First-principles data

[r²SCAN] Cd4SSe3 [Pmm2], neutral F interstitial, 32-atom cell, from the pure elements: formation energy = -1.8 eV
[PBEsol] Ag6InSb [P4/mmm], neutral In self-interstitial, 32-atom supercell, elemental reference states: formation energy = 2.2 eV
[PBEsol] AgCuTl2Cl6 [I4/mmm], neutral Tl-on-Cl antisite (site 1 of 2), 30-atom cell, from the pure elements (remark: doubtful: the cell's symmetry or starting geometry may have kept it from a lower structure): formation energy = 0.3 eV
[HSE06] Ti6NO [P-31c], neutral B interstitial defect, 64-atom supercell, elemental reference states (remark: doubtful: it includes the strain energy of another functional's geometry): formation energy = -0.8 eV
[PET-OMat-S (machine-learned potential)] Ca2Pd3Bi [R-3m], neutral Pd-on-Bi antisite, 24-atom cell, from the pure elements: formation energy = -0.5 eV
[PET-MAD-S 1.6 (machine-learned potential)] Y2AgZn4Al3 [P-4m2], neutral vacant Al site (4-fold site), 30-atom supercell, elemental reference states: formation energy = 1.2 eV
[r²SCAN] BaRuPtO6 [P312], neutral O vacancy, 27-atom cell, from the pure elements: formation energy = 2.1 eV
[MACE-MPA-0 (machine-learned potential)] NbW2MoSe8 [Cm], neutral vacant Se site (site 7 of 8), 24-atom supercell, elemental reference states (remark: doubtful: it includes the strain energy of another functional's geometry): formation energy = 2.7 eV
[PET-OMat-S (machine-learned potential)] Ti2Co3Al [P4/mmm], neutral vacant Co site (next to 4 Al and 4 Ti), 24-atom supercell, elemental reference states: formation energy = 1.6 eV
[LDA] Al2PAs [C2/m], neutral vacant P site, 32-atom supercell, elemental reference states (remark: doubtful: it includes the strain energy of another functional's geometry): formation energy = 1.8 eV
[PBEsol] In3Al2P3Sb2 [Cm], neutral P-on-Al antisite (next to 4 Sb), 30-atom cell, from the pure elements: formation energy = 1.7 eV
[PBEsol] Ti2CrCN2 [I4mm], neutral Cr vacancy, 30-atom cell, from the pure elements (remark: not the ground state): formation energy = 1.6 eV
[r²SCAN] Rh3IrGe4 [Pm], neutral vacant Ge site (site 4 of 4), 32-atom supercell, elemental reference states: formation energy = 3.1 eV
[PBEsol] Ba2P7Br [P2_1/m], neutral vacant P site (site 5 of 5), 40-atom supercell, elemental reference states: formation energy = 1.6 eV
[PBEsol] Rb2NaMnH6 [P-3m1], neutral vacant Rb site, 60-atom supercell, elemental reference states: formation energy = 1.1 eV
[HSE06] Au2Cu3InSn6 [Cm], neutral Sn vacancy (next to 4 Cu), 36-atom cell, from the pure elements (remark: doubtful: it includes the strain energy of another functional's geometry): formation energy = 0.3 eV